First-principles data

| compound | space group | case | functional | remark | formation energy from the elements [eV/atom] | expt. |
|---|---|---|---|---|---|---|
| WReS4 | P-6m2 | - | rev-vdW-DF2 | - | -0.67 | - |
| TaTiSi2 | Pmmm | - | r2SCAN | - | -0.38 | - |
| CoRuNi2Si4 | Pm | - | PBE | - | -0.53 | - |
| Sc4CdSnC2 | P-6m2 | - | PBE | - | -0.63 | - |
| MoSeTe | - | nanosheet | optB88-vdW | doubtful: it includes the strain energy of another functional's geometry | -0.10 | - |
| MoWSe2Te2 | P-6m2 | - | PBE | doubtful: it includes the strain energy of another functional's geometry | -0.29 | - |
| Ti3Co3GeSi2 | P-6 | - | SevenNet-l3i5 (machine-learned potential) | - | -0.77 | - |
| MgS (magnesium sulfide) | P6_3mc | - | LDA | - | -1.52 | MgS (Fm-3m): formation enthalpy = -347.5 kJ/mol, or -1.801 eV/atom |